At the r²SCAN level, Fe<sub>3</sub>SiZr<sub>2</sub> in P6<sub>3</sub>/mmc shows a mean on site force constant (Zr) of 162 N/m, a mean on site force constant (Fe) of 171 N/m and a mean on site force constant (Si) of 152 N/m.
At the r²SCAN level, BaCrFSe<sub>2</sub> in P2<sub>1</sub>/m (temp. 300 K) shows a frequency below which heat is carried in 100 nm grains (50%) of 56 cm-1 and a frequency below which heat is carried in 100 nm grains (90%) of 138 cm-1.
At the r²SCAN+rVV10 and r²SCAN level, S<sub>2</sub>Zr in P6<sub>3</sub>mc shows a strongest infrared line of 162 cm-1, a strongest infrared line's intensity of 2366 km/mol, a total infrared intensity of 2463 km/mol and a highest polar longitudinal frequency of 349 cm-1.
According to r²SCAN, rhombohedral CNi<sub>3</sub> (temp. 600 K) has a median free path (heat carriers) of 4.1 nm, a median speed (heat carriers) of 2.4 km/s and a median lifetime (heat carriers) of 1.8 ps.
According to r²SCAN + spin-orbit coupling, electrons in AgGaSeS in I212121 has a Seebeck coefficient at 600 K (doping 1e+18 per cm³) of -340 μV/K, a Seebeck coefficient at 600 K (doping 1e+19 per cm³) of -160 μV/K and a Seebeck coefficient at 600 K (doping 1e+20 per cm³) of -51 μV/K.
According to r²SCAN + spin-orbit coupling, electrons in Cu2CdGeTe2S2 in C2 (remark: The undoped crystal's own electrons and holes change the coefficient by 10 μV/K or more up to 10¹⁸ per cm³ at 600 K and up to 10¹⁹ at 900 K, and the second set's often at heavier doping and lower temperature too. Those values hang on the gap, and on giving electrons and holes the same relaxation time. r2SCAN usually makes a gap too narrow. HSE06 gives these bands a gap of 0.97 eV) has a Seebeck coefficient at 600 K (doping 1e+18 per cm³) of -302 μV/K, a Seebeck coefficient at 600 K (doping 1e+19 per cm³) of -186 μV/K and a Seebeck coefficient at 600 K (doping 1e+20 per cm³) of -117 μV/K.
According to r²SCAN+U, Ba<sub>2</sub>FeNbO<sub>6</sub> in P6<sub>3</sub>/mmc (temp. 300 K) has a lattice thermal conductivity within one 100 nm grain (a) of 2.5 W/(m K), a lattice thermal conductivity within one 100 nm grain (b) of 2.5 W/(m K) and a lattice thermal conductivity within one 100 nm grain (c) of 2.1 W/(m K).
At the r²SCAN+rVV10 level, ordered MgTe<sub>0.75</sub>S<sub>0.25</sub> in Pmm2 shows an energy above hull of 44 meV/atom, a cohesive energy of 3.38 eV/atom, a density of 3.51 g/cm³ and a formation energy with spin-orbit coupling of -1.146 eV/atom.
At the r²SCAN+rVV10 level, O<sub>6</sub>Pd<sub>2</sub>Sn in C2/m (temp. 300 K) shows a cubic forces at classical thermal displacements percent of harmonic of 13, a four phonon percent of heat carrying phonons scattering of 5 and a tunnelling percent of conductivity of 0.00.
At the HSE06 + spin-orbit coupling level, CTi<sub>2</sub>Tl MAX phase shows a undoped Seebeck coefficient (300 K) of 9 μV/K, a undoped Seebeck coefficient (600 K) of 17 μV/K and a undoped Seebeck coefficient (900 K) of 24 μV/K.
According to r²SCAN+rVV10 and r²SCAN, GeSe<sub>3</sub>Sr in C2/m has a mean longitudinal polar phonon of 20 meV.
At the r²SCAN+U level, Cr<sub>4</sub>MgO<sub>8</sub> in R-3m (remark: has imaginary modes) shows a most imaginary phonon frequency of -71 cm-1.